First-principles data

SiC (space group P6₃mc, #186), Ti on Si's site at the C core of the Frank partial of vacancy type, 4H polytype, b = 1/4[0001], ξ along ⟨11-20⟩, faulted (0001) plane, lowest-energy core among those searched, 12.3 Å line length per defect; r2SCAN; nearest-neighbor distance of Ti in bulk, q = 0: 2 Å; Lowdin charge of Ti, bulk defect in charge state 0: 1.18 e; bulk defect relaxation volume (q = 0): 5.3 Å3
Si (space group Fd3̄m, #227), Ti substituting for Si at the Lomer dislocation, Burgers vector 1/2⟨110⟩, line along ⟨110⟩, glide plane (001), core structure: 5/7 ring, one defect per 15.4 Å of line; r2SCAN (remark: the crystal between the cell's cores is strongly sheared); nearest-neighbor distance of Ti in bulk, q = 0: 2.5 Å; Lowdin charge of Ti, bulk defect in charge state 0: 0.92 e; bulk defect relaxation volume (q = 0): 9.2 Å3